r2SCAN meta-GGA run on Hf2SiGeO8 (space group Cm) finished: calculated band gap = 4.98 eV
DFT (PBEsol) run on cubic CsRbPdCl6 (space group F-43m, cubic) (remark: doubtful) finished: static permittivity = 6.6
PET-OMat-S (machine-learned potential) run on monoclinic ordered Sn0.2Si0.3Ge0.5 (space group C2, monoclinic) finished: energy of formation = 0.05 eV per atom
DFT (PBE) run on tetragonal MoO3 (space group P4/nmm, tetragonal) finished: density = 4.015 g/cm³, mean distance to the nearest neighbour = 1.802 Å, lattice constant a = 5.273 Å, mean distance from Mo to its 5 nearest neighbours = 1.863 Å [observed: MoO3 (Pnma): density = 4.696 g/cm³ (299 K)]
r²SCAN+D3(BJ) run on Ga3PAs2 (space group P3m1), (11-20) surface, 7.9 Å film (remark: doubtful: it includes the strain energy of another functional's geometry) finished: surface energy = 0.90 J/m²
DFT (PBE) run on TiSnO4, (010)-oriented film, film thickness ca. 10 Å, Miller indices {110} in the underlying tetragonal lattice, S substitution at the outermost O positions finished: density of states within about 0.2 eV of the Fermi level = 0.126 states/eV per atom
DFT (PBEsol) run on corundum-type In2O3, V_In×, 30-atom supercell finished: net spin moment of the cell = 2.999 μB, largest spin moment on one atom = 0.484 μB
DFT (PBE) run on Zr2As3Se (space group P4mm), Cl substituting for Se, 1 in 4 (remark: doubtful: it includes the strain energy of another functional's geometry) finished: substitution energy = 0.51 eV